NbAl3 in I4/mmm, chlorine interstitial defect (Cl_i), lowest-energy site, Cl coordinated by 5 Al and 1 Nb by r²SCAN => shortest Cl-Al distance 2.17 Å, shortest Cl-Nb distance 2.32 Å, distance of Cl from the nearest ideal Al site 1.62 Å